Computed values

Cs₃Ge₂Br₃Cl₄ (Imm2) by r²SCAN+rVV10 → electron mass parallel to the a-axis 0.068 m_0, electron effective mass along c 1.2 m_0
TiNb₃ (P4/mmm) by r2SCAN meta-GGA → CIE L* 77, color coordinate a* 5, b* (CIELAB color) -1, C* 5